Q: What does GGA-PBEsol give for the (010) surface plane of Al<sub>5</sub>InAs<sub>6</sub> (space group Cm) (12.2 Å thick film)?
A: The surface energy σ is 0.81 J/m².

Task: estimate the GGA-PBEsol result for Cs substituting for Ba in Ba (space group Im-3m) (1 in 32).
Answer: DOS near E<sub>F</sub> (about ±0.4 eV) 1.414 states/eV per atom

Task: estimate the rev-vdW-DF2 result for V substituting for Hf in HfZrN2 (space group P-3m1) (1 in 8).
Answer: DOS near E<sub>F</sub> (about ±0.4 eV) 0.307 states/eV per atom

Q: What does BLYP give for the (100) surface plane of titanium orthosilicate (space group Cmmm) (6.3 Å thick film) (remark: doubtful: it includes the strain energy of another functional's geometry)?
A: The surface energy σ is 0.28 J/m².